Simulation summary

Within PBEsol+DMFT, spinel Ni2GeO4 (under biaxial strain of -1% in the (001) plane) is found to have a maximum dynamically screened moment of a d shell in the paramagnetic state of 1.871 μB and a largest equal-time local magnetic moment of any d shell of 1.905 μB.
Within PBEsol+DMFT, Ti3P [Pm-3n] is found to have a maximum dynamically screened moment of a d shell in the paramagnetic state of 0.234 μB, a largest equal-time local magnetic moment of any d shell of 1.663 μB and a m*/m_band of 1.226.
Within PBEsol+DMFT, FeIr3 [P4/mmm] (under biaxial strain of +2.25% in the (001) plane) is found to have a maximum dynamically screened moment of a d shell in the paramagnetic state of 1.022 μB, a largest equal-time local magnetic moment of any d shell of 2.122 μB and a m*/m_band of 1.527.
Within PBEsol+DMFT, V4CrFe [P4/mmm] is found to have a maximum dynamically screened moment of a d shell in the paramagnetic state of 0.225 μB, a largest equal-time local magnetic moment of any d shell of 1.927 μB and a m*/m_band of 1.280.
Within PBEsol+DMFT, NbCo [P4/mmm] is found to have a maximum dynamically screened moment of a d shell in the paramagnetic state of 0.270 μB, a largest equal-time local magnetic moment of any d shell of 1.742 μB and a m*/m_band of 1.367.
Within PBEsol+DMFT, GeTi3C3Sn [Amm2] is found to have a maximum dynamically screened moment of a d shell in the paramagnetic state of 0.112 μB, a largest equal-time local magnetic moment of any d shell of 1.536 μB and a m*/m_band of 1.102.
Co2Pt [P-3m1] was studied in PBEsol+DMFT, where its maximum dynamically screened moment of a d shell in the paramagnetic state equals 1.077 μB, its largest equal-time local magnetic moment of any d shell equals 1.725 μB and its m*/m_band equals 2.598.
HfZrNbTe6 [P3m1] was studied in PBEsol+DMFT, where its maximum dynamically screened moment of a d shell in the paramagnetic state equals 0.321 μB, its largest equal-time local magnetic moment of any d shell equals 1.804 μB and its m*/m_band equals 1.150.